Calculated properties

crystal & space group & system & method & result & lab value \\
\hline
KNiGa4As2 & R-3m & - & PBEsol & formation energy -0.38 eV/atom & - \\
MoBaO₄ & Pnma & - & r2SCAN+U & density 4.81 g/cm³; energy above competing phases 44 meV/atom & MoBaO4 (scheelite, I41/a): density = 4.975 g/cm³ \\
Sc₂La₂O & P4/mmm & - & r2SCAN & net magnetic moment 0.00 μB/atom & - \\
Al₂CuNi(211) surface & Fm3̄m & ISPIN = 1 & r2SCAN & work function 4.54 eV & - \\